DFT-LDA run on ZrTiS3 (R-3) finished: magnetic moment per atom = 0.00 μB/atom